First-principles data

LaFeCo (Imma), on the lattice of ScFeCo by DFT (PBEsol) → density of states within about 0.2 eV of the Fermi level 1.254 states/eV per atom, spin polarisation near the Fermi level -52.48 %, largest spin moment on one atom 1.371 μB